Calculated properties

α-Al2O3(1-102) (initially bare) at a coverage of 8.2 HBr/nm², reaction HBr(g) → HBr(surface, split or whole), 1.22 nm² cell by RPBE//r2SCAN+rVV10 (remark: not checked against measurements; a rebuilt layer, which a real surface needn't reach) -> cumulative average reaction energy up to this coverage, starting from zero -0.85 eV, interval-averaged reaction energy (coverage from 6.6/nm² to the current coverage) -0.29 eV
monolayer-H-terminated 4H-SiC(000-1), one H per surface C atom, after adsorbing 1.0 HF per nm², reaction HF(g) → HF(surface, split or whole), 0.98 nm² cell by (RPA+rSE)@PBEsol//r2SCAN+rVV10 (remark: r2SCAN+rVV10 missed its lab check on metals; a rebuilt layer, which a real surface needn't reach; on the hexagonally stacked one of this polytype's two terraces) -> cumulative average reaction energy up to this coverage, starting from zero -0.93 eV
initially bare Pd(111), after adsorbing 30.5 F per nm², reaction F(g) → F(surface), 0.79 nm² cell by rev-vdW-DF2//r2SCAN+rVV10 (remark: r2SCAN+rVV10 missed its lab check; a rebuilt layer, which a real surface needn't reach; its electronic state is in doubt; r2SCAN+rVV10's magnetism here may be an artefact) -> cumulative average reaction energy up to this coverage, starting from zero -3.01 eV
clean InP(110) surface after uptake of 12.2 Br atoms/nm², reaction Br(g) → Br(surface), 1.47 nm² cell by HSE06//r2SCAN+rVV10 (remark: r2SCAN+rVV10 missed its lab check on metals; a rebuilt layer, which a real surface needn't reach) -> cumulative average reaction energy up to this coverage, starting from zero -2.30 eV